First-principles data

Formula	Symmetry	Theory	Bulk modulus [GPa]
NaSr4GdAg6(AsO4)6	P-1, no. 2	r2SCAN	77